Calculated properties

* clean Cu(111), surface Cu atom (bonded to 9 Cu, and to O of the adsorbate; 0.1 Å above the adsorbate-free surface's top heavy atom; one of 2 alike) beside intact adsorbed SiMe(OMe)3, coverage 1.14 × 10¹⁴ cm⁻²: r2SCAN on r2SCAN+rVV10 geometries Cu Bader charge (ground state) 0.13 e, final-state Bader charge of Cu, including the core-hole charge 0.62 e
* aminated monoclinic HfO2(001) with 3.8 bridging NH2 and 3.8 bridging OH per nm², band of the O-H stretch of hydrogen-bonded OH bonded to two Hf (3 modes per cell) at the reacting site before the step N-H* + HfCl4 → N-HfCl3* + HCl, computational cell 1.1 nm² in area: rev-vdW-DF2 (remark: such values missed their lab check in r2SCAN+rVV10) harmonic vibrational frequency (intensity-weighted average) 2900 cm-1
* Ag (space group Fm-3m), substitutional Ar on the Ag site at the 1/2⟨110⟩ edge dislocation, b = 1/2⟨110⟩, line direction ⟨112⟩, slip plane (111), defect spacing of 9.9 Å along the line: PBEsol nearest-neighbor distance of Ar at the dislocation core 2.91 Å, Loewdin partial charge of the argon atom at the dislocation core 0.11 e, separation between the most favourable binding site and the centre of the dislocation core 4.8 Å, percentage excess in Voronoi volume at its preferred site in the pristine core 5.6 %
* amorphous indium-gallium oxide (3:1 In:Ga), In atom (bonded to 5 O; 3.98 Å from the defect) at interstitial H (charge +1; as a hydroxyl; nearest metals In at 2.5 Å, In at 2.7 Å, In at 2.9 Å, In at 3.0 Å and In at 3.1 Å): r2SCAN (remark: such values missed their lab check, which had only other elements; a learned potential made the glass; the sign means little, as η is near 1) ¹¹⁵In quadrupole coupling C_Q (eQV_zz/h) -181 MHz, quadrupolar asymmetry 0.96